Simulation summary

Sr₂Ag₄SbAs₃ (C222) was studied in GGA-PBEsol, where its density of states within about 0.4 eV of the Fermi level equals 0.243 states/eV per atom.
CuAg₃Bi₂O₆ (Pc) was studied in SevenNet-0 (machine-learned potential), where its volume equals 15.5 Å³/atom.
Ti₃WSi₈ (C222) was studied in revTPSS, where its density of states within about 0.4 eV of the Fermi level equals 0.338 states/eV per atom.
The neutral Se vacancy (site 3 of 5) in Sn₃GeS₃Se₅ (P3m1) (48 atoms/cell) was studied in r²SCAN+rVV10 (remark: doubtful), where its net spin moment of the cell equals 0.125 μB and its largest spin moment on one atom equals 0.020 μB.
Within HISS, a Mg₂NiSi(11-20) slab (P6₃/mmc) (film 6.1 angstroms in thickness) (remark: doubtful: it includes the strain energy of another functional's geometry) is found to have a surface energy of 1.24 J/m2.
Within PET-OMat-S (machine-learned potential), a Ca₃Hf₂TaN₆(100) slab (C2/m) (film 20.8 angstroms in thickness) is found to have a surface energy of 0.91 J/m2.
Pd₄Pt₄In (I4/mmm) was studied in SevenNet-0 (machine-learned potential), where its shear modulus (Hill average) equals 40.03 GPa, its Young's modulus (Hill average) equals 112.1 GPa, its elastic constant C11 equals 244.9 GPa, its elastic constant C12 equals 138.3 GPa, its elastic constant C13 equals 176.1 GPa and its elastic constant C33 equals 213.2 GPa.
Within PBEsol+SOC, CaFeTaO5 (C2/c) is found to have a largest spin moment on one atom of 3.799 μB and a largest orbital moment on one atom, in size of 0.015 μB.
Within rMS-RPBEl, a CaLaCuGa(110) slab (F-43m) (film 12.8 angstroms in thickness) is found to have a density of states within about 0.2 eV of the Fermi level of 0.715 states/eV per atom.
A (001) film of TaPt2 (about 8 Å thick ({11-20} on the underlying hexagonal axes)) was studied in optB88-vdW, where its density of states within about 0.2 eV of the Fermi level equals 0.522 states/eV per atom.
Substitutional Ir on the Hf site in tetragonal strontium hafnate (sublattice concentration 1/8) was studied in rVV10, where its calculated widest gap near the Fermi level equals 2.198 eV and its calculated gap between filled and empty levels equals 0.000 eV. In experiments on undoped SrHfO3 (cubic perovskite, Pm-3m), the band gap is 6.1 eV.
The neutral Y vacancy (14-fold site) in Y₆NiIn₂ (P-62m) (27-atom cell, chemical potentials of the pure elements) was studied in MACE-MPA-0 (machine-learned potential), where its formation energy equals 1.85 eV.
The neutral W vacancy (next to 5 Mo and 3 W) in W₄Mo₃ (R3m) (28-atom simulation cell, Mo-rich chemical potentials) was studied in GGA-PBEsol, where its formation energy equals 3.20 eV.
Sc3Te2S2 (P-1) was studied in optB88-vdW, where its density of states within about 0.4 eV of the Fermi level equals 0.348 states/eV per atom.
Au substituting for Ru (site 4 of 4) in Ba2Ru7O18 (P-1) (1 in 7) was studied in r²SCAN+D3(BJ)-ATM (remark: doubtful: it includes the strain energy of another functional's geometry), where its substitution energy equals 3.91 eV.
Within HSE, the (11-20) surface of CoNiCu3 (R3m) (5.0 Å film) is found to have a calculated band gap of 0.00 eV.
Substitutional Ga on the Sn site in Sn₂As₂Se₅ (P-3m1) (sublattice concentration 1/8) was studied in r²SCAN+rVV10, where its calculated widest gap near the Fermi level equals 0.232 eV and its calculated gap between filled and empty levels equals 0.000 eV.
Within PBEsol+D3, the (010) surface of AgInSe2 (Pna21) (4.3 Å film) is found to have an electron affinity of 3.80 eV.
Within N12, substitutional Cd on the Ag site (10-fold site) in LaAg₉Zn₃ (P-1) (sublattice concentration 1/18) (remark: doubtful: it includes the strain energy of another functional's geometry) is found to have a substitution energy of -0.04 eV.
The neutral Au vacancy in Rb₄AuICl₂ (P2/m) (32-atom cell, chemical potentials of the pure elements) was studied in r²SCAN, where its formation energy equals 0.75 eV.
Within LAK, Zr3PtPd2Zn3 (P31m) is found to have a density of states within about 0.4 eV of the Fermi level of 0.648 states/eV per atom.
A neutral N-on-As antisite (site 1 of 2) in In₄NAs₂Sb (R3m) (32 atoms/cell) was studied in r²SCAN, where its density of states within about 0.4 eV of the Fermi level equals 0.134 states/eV per atom.
Within SevenNet-l3i5 (machine-learned potential), CoCu₆Al (R-3m) is found to have a lowest optical phonon at the zone centre (negative if imaginary) of 82.67 cm⁻¹.
Substitutional O on the F site (6-fold site) in Cs₂NaAuF₆ (I4/mmm) (sublattice concentration 1/18) was studied in OFR2, where its net spin moment of the cell equals 1 μB and its largest spin moment on one atom equals 0.638 μB.
Within PET-MAD-S 1.6 (machine-learned potential), the (100) surface of Ti2Si (I4/mcm) (12.2 Å film) is found to have a surface energy of 2.87 J/m2.
Within r²SCAN, the neutral N vacancy in Ga₃NAs₂ (C222₁) (24 atoms/cell) is found to have a calculated gap between filled and empty levels of 0.000 eV.
Cu₂HfSe₂S (P2₁/m) was studied in MS2 (remark: doubtful: it includes the strain energy of another functional's geometry), where its formation energy equals -0.76 eV/atom.
Sc₅AlN₆ (Cmmm) was studied in PET-OMAD-S (machine-learned potential), where its bulk modulus equals 205 GPa.
Within PET-OMat-S+D3(BJ) (machine-learned potential), Rb₂KRhCl₆ (P-3m1) is found to have a bulk modulus of 10 GPa.
PbSe (lead selenide) (P6₃/mmc) was studied in GGA-PBEsol, where its shear modulus (Hill average) equals 23.60 GPa, its Young's modulus (Hill average) equals 61.50 GPa, its elastic constant C11 equals 66.45 GPa, its elastic constant C12 equals 37.52 GPa, its elastic constant C13 equals 42.99 GPa and its elastic constant C33 equals 98.43 GPa. When PbSe (Fm-3m) is measured, the shear modulus is 25.3 GPa (300 K, ultrasonic pulse-echo). When PbSe (clausthalite, Fm-3m) is measured, the Young's modulus is 66.9 GPa.
Within r²SCAN, a neutral Co vacancy (next to 8 Co and 4 Ir) in TiIrCo6 (P4/mmm) (32-atom cell) (remark: doubtful) is found to have a mean outward shift of the defect site's first shell of neighbours of -0.031 Å and a largest shift of a host atom of 0.092 Å.
Within DD-RSH-CAM, P substituting for Zn (site 1 of 2) in Zn3V2O8 (Cmce) (1 in 6) (remark: doubtful: the k-mesh, or the interpolation on it, may be too coarse) is found to have a calculated gap between filled and empty levels of 0.728 eV.